Calculated properties

HSE predicts that CuAgZnSiS$_2$Te$_2$ (space group C2) has an energy of mixing from Cu2ZnSiS2Te2 and Ag2ZnSiS2Te2 in the Fmm2 structure of 5.406 meV/atom.